hydrogenated amorphous silicon carbonitride (a-SiCN:H, 21 at.% H, Si46N32C26H28 cell), reaction Si-N + HF → Si-F + H-N of one molecule with one Si-N bond, one typical site, r(Si–N) = 1.79 Å, CN of attacked Si = 3 N + 1 C, CN of leaving N = 3 Si, θ(Si–N–Si) = 116°, 120° from the reacting bond by r2SCAN+rVV10 (remark: this method missed its lab check on reaction energies; the glass is a bond-switching model; this glass's gap and easiest reactions may be those of defects; the attacked bond doesn't fully break) → free energy change of the reaction at 25 °C with every gaseous species at 1 bar 0.28 eV, free energy change of the reaction at 400 °C with every gaseous species at 1 bar 0.89 eV, free energy change of the reaction at 900 °C with every gaseous species at 1 bar 1.69 eV
reaction NiCl* → Ni* + Cl* on Al/Ni-terminated NiAl(110) precovered with 7.5 AlCl per nm², lateral cell area: 0.94 nm² by harmonic transition-state theory on r2SCAN+rVV10//rev-vdW-DF2 (remark: the same calculation in rev-vdW-DF2 missed its lab check on clean surfaces' barriers; the layer rearranges into a higher form than its reference, and a lower one may exist; an adsorbed state may be short-lived; the barrier may be far too high, as the top wasn't joined to the reactant; no saddle, as the path falls straight to the products) → log10 of the reverse rate coefficient in s⁻¹ per surface site at 300 °C, for unit coverages of the reacting species -0.8